Within transition-state theory on optB88-vdW//r²SCAN+rVV10, the reaction Hf(NO3)4 → Hf(NO3)3* + NO3* at a full inhibitor layer of aniline (bound by aniline + OH* → C6H6N* + H2O; 4.2 per nm²) on amorphous HfO2 with 6.7 OH per nm² (1.19 nm² cell, gas at 10 Pa) (remark: not checked against measurements; a higher saddle may lie on the way; from a constrained structure, not a true saddle; one patch of a glass that a learned potential made; with estimated vibrations) is found to have a log10 of the rate constant from the adsorbed state in s⁻¹ at 250 °C of -13.8.
Within transition-state theory on rev-vdW-DF2//r²SCAN+rVV10, the reaction [C9H22NO3Si]* + Ru(tmm)(CO)3 → [C9H22NO3Si]Ru(tmm)(CO)2* + CO (Ru(tmm)(CO)3 = tricarbonyl(trimethylenemethane)ruthenium) at a full inhibitor layer of (3-aminopropyl)triethoxysilane (bound by APTES → SiC9H22NO3* + ½ H2; 1.3 per nm²) on bare ruthenium(0001) (at a gas pressure of 10 Pa, in a 1.57 nm² simulation cell) (remark: not checked against measurements; from a constrained structure, not a true saddle; with estimated vibrations) is found to have a log10 of the rate constant from the adsorbed state in s⁻¹ at 250 °C of -9.8.
The reaction WCl5 → WCl4* + Cl* at a full inhibitor layer of butanethiol (bound by BuSH → C4H9S* + ½ H2; 5.6 per nm²) on bare TiN(100) (1.78 nm² cell, gas at 10 Pa) was studied in transition-state theory on optB88-vdW//r²SCAN+rVV10 (remark: not checked against measurements; from a constrained structure, not a true saddle; the inhibitors move aside, over an unknown barrier; the reference layer relaxed to a lower form; the top is only an upper limit; the top may be a constrained point on the way into the layer; with estimated vibrations), where its log10 of the rate constant from the adsorbed state in s⁻¹ at 400 °C equals -8.9.
The reaction N-H* + HfCp(NMe2)3 → N-Hf(NMe2)3* + CpH (HfCp(NMe2)3 = (cyclopentadienyl)tris(dimethylamido)hafnium) on (101) face of α-cristobalite (SiO₂) bearing 4.9 NH₂ groups per square nanometer (at a gas pressure of 10 Pa, in a 1.63 nm² simulation cell) was studied in transition-state theory on ωB97M-V//r²SCAN+rVV10 (remark: r2SCAN+rVV10 missed its lab check on sticking probabilities; a higher saddle may lie on the way; a lower path may exist; the slab has a lower form; the surface is metastable, as it has a lower form; with estimated vibrations), where its log10 of the rate constant from the adsorbed state in s⁻¹ at 250 °C equals -6.8.
Within transition-state theory on optB88-vdW//r²SCAN+rVV10, the reaction HfCp2Me2 → Hf(C5H5)2Me* + Me* (HfCp2Me2 = bis(cyclopentadienyl)dimethylhafnium) at a full inhibitor layer of aniline (bound by aniline → C6H6N* + ½ H2; 2.7 per nm²) on bare tungsten(110) (at a gas pressure of 10 Pa, in a 1.48 nm² simulation cell) (remark: not checked against measurements; from a constrained structure, not a true saddle; its electronic state is in doubt; with estimated vibrations) is found to have a log10 of the rate constant from the adsorbed state in s⁻¹ at 250 °C of -19.3.
Within transition-state theory on optB88-vdW//r²SCAN+rVV10, the reaction Hf(OiPr)4 → C12H27HfO4* + H* (by C-H scission; Hf(OiPr)4 = tetraisopropoxohafnium) at a full inhibitor layer of aniline (bound by aniline → C6H6N* + ½ H2; 5.4 per nm²), less one molecule per cell, on bare Cu(111) (1.48 nm² cell, gas at 10 Pa) (remark: not checked against measurements; with estimated vibrations) is found to have a log10 of the rate constant from the adsorbed state in s⁻¹ at 250 °C of -4.3, a log10 of the rate constant of the reverse reaction in s⁻¹ at 250 °C of 8.8 and a base-10 logarithm of the reactive sticking coefficient, 250 °C of -13.7.